First-principles data

## InB6N4As3 [Imm2]
PET-OMAD-S (machine-learned potential) results
atomic volume: 10.1 A^3/atom